Compound & Space group & Case & Method & Remark & Result \\
\hline
SnSiO$_4$ & P312 & ε$_{biax}$ = -3% in the (0001) plane & CHGNet 0.3.0 (machine-learned potential) & - & energy relative to the unstrained cell 7.348 meV/atom; mean in-plane stress, positive in tension -1.695 GPa \\
indium gallium aluminum phosphide (In$_2$GaAlP$_4$) & R3m & ε$_{biax}$ = -0.8% in the (0001) plane & GFN1-xTB (tight binding) & - & energy relative to the unstrained cell 1.278 meV/atom; mean in-plane stress, positive in tension -1.066 GPa \\
HfGeO4 & Cmmm & -1.2% biaxial strain in the (100) plane & MACE-MPA-0 (machine-learned potential) & - & energy relative to the unstrained cell 4.784 meV/atom; mean in-plane stress, positive in tension -5.834 GPa \\
yttrium rhodium phosphide (YRh$_2$P$_2$) & P4/nmm & uniaxial [001] strain of +2%, laterally clamped & r²SCAN & doubtful & energy relative to the unstrained cell 4.934 meV/atom \\
niobium selenide (Nb$_2$Se$_3$) & P2$_1$/m & ε$_{biax}$ = +2.4% in the (100) plane & MACE-MPA-0 (machine-learned potential) & - & energy relative to the unstrained cell 9.462 meV/atom; mean in-plane stress, positive in tension 2.922 GPa \\
iron germanide (Fe$_{13}$Ge$_3$) & Pm-3m & ε_[111] = +1.5%, uniaxial & HSE06 & doubtful & energy relative to the unstrained cell 0.888 meV/atom; uniaxial stress, positive in tension 1.174 GPa \\
Bi$_3$SbS$_2$Te$_4$ & R3m & ε$_{biax}$ = -2.4% in the (0001) plane & r2SCAN+D3(BJ) & - & energy relative to the unstrained cell 9.712 meV/atom; mean in-plane stress, positive in tension -2.118 GPa \\
Nb$_2$WMo$_4$ intermetallic & Fmm2 & ε_[010] = +1.2%, uniaxial & PET-OMAD-S (machine-learned potential) & - & energy relative to the unstrained cell 1.290 meV/atom; uniaxial stress, positive in tension 2.234 GPa \\
SiGe$_4$C$_3$ & I-42m & ε$_{biax}$ = +3% in the (100) plane & GFN1-xTB (tight binding) & - & energy relative to the unstrained cell 16.16 meV/atom; mean in-plane stress, positive in tension 5.524 GPa \\
beta-TiAl$_2$O$_5$ & - & (001)-plane biaxial strain: +2.4%, cell clamped out of plane & SevenNet-0 (machine-learned potential) & - & energy relative to the unstrained cell 16.25 meV/atom; mean in-plane stress, positive in tension 9.790 GPa \\
scandium bismuth sulfide (ScBiS$_3$) & R3c & ε$_{biax}$ = -2% in the (0001) plane & PET-OMAD-S (machine-learned potential) & - & energy relative to the unstrained cell 5.689 meV/atom; mean in-plane stress, positive in tension -1.962 GPa \\
TiMoMn$_4$ intermetallic & F-43m & ε$_{biax}$ = -1.6% in the (001) plane & MACE-MPA-0 (machine-learned potential) & - & energy relative to the unstrained cell 4.899 meV/atom; mean in-plane stress, positive in tension -3.965 GPa \\
La2AsN & P4/mmm & +1.2% uniaxial strain along [110] & SevenNet-0 (machine-learned potential) & - & energy relative to the unstrained cell 1.439 meV/atom; uniaxial stress, positive in tension 1.542 GPa \\
double perovskite TaLa$_2$LiO$_6$ & - & +2.4% [100]/[010] shear strain & PBEsol & - & energy relative to the unstrained cell 1.092 meV/atom; shear stress 1.148 GPa \\
Zn$_4$CdS$_2$Se$_3$ & Imm2 & (100)-plane biaxial strain: -3%, cell clamped out of plane & HSE06 & doubtful: two programs disagree under PBEsol & energy relative to the unstrained cell 20.62 meV/atom \\
PdNiSn$_4$ intermetallic & P4/mmm & ε_[001] = +0.75%, uniaxial & SevenNet-l3i5 (machine-learned potential) & - & energy relative to the unstrained cell 0.245 meV/atom; uniaxial stress, positive in tension 0.471 GPa \\
Hg3Cu7 & C2/m & +3% uniaxial strain along [001] & PET-OMAD-S (machine-learned potential) & - & energy relative to the unstrained cell 2.965 meV/atom; uniaxial stress, positive in tension 2.053 GPa \\
SiS & Cmc21 & +2.25% uniaxial strain along [100] & r2SCAN+D3(BJ) & - & energy relative to the unstrained cell 5.761 meV/atom; uniaxial stress, positive in tension 3.690 GPa \\
vanadium ruthenium gallium silicide (V$_4$Ru$_8$Ga$_3$Si) & Pmmm & ε_[010] = -1%, uniaxial & PET-OMat-S (machine-learned potential) & - & energy relative to the unstrained cell 1.103 meV/atom; uniaxial stress, positive in tension -2.621 GPa \\
lead tin oxide (PbSnO$_3$) & I4/mcm & ε$_{biax}$ = -0.75% in the (001) plane & r²SCAN & - & energy relative to the unstrained cell 1.482 meV/atom; mean in-plane stress, positive in tension -2.050 GPa \\
cadmium mercury zinc selenide (CdHg$_3$Zn$_4$Se$_8$) & P3m1 & (10-10)-plane biaxial strain: +1.6%, cell clamped out of plane & Stillinger-Weber (force field) & - & energy relative to the unstrained cell 5.246 meV/atom; mean in-plane stress, positive in tension 2.048 GPa \\
Ti$_5$Cu$_6$Al intermetallic & Immm & ε$_{biax}$ = +1.6% in the (010) plane & EAM (force field) & doubtful: it relaxed to a cell whose proportions differ from the given one's by over 8% & energy relative to the unstrained cell 0.464 meV/atom; mean in-plane stress, positive in tension 0.392 GPa \\
Ta2O5 & C2/m & +1.2% uniaxial strain along [100] & SevenNet-l3i5 (machine-learned potential) & - & energy relative to the unstrained cell 0.279 meV/atom; uniaxial stress, positive in tension 0.417 GPa \\
uranium nickel germanide (UNi$_2$Ge$_2$) & I4/mmm & ε$_{biax}$ = +3% in the (100) plane & PET-OMat-S (machine-learned potential) & - & energy relative to the unstrained cell 14.11 meV/atom; mean in-plane stress, positive in tension 4.636 GPa \\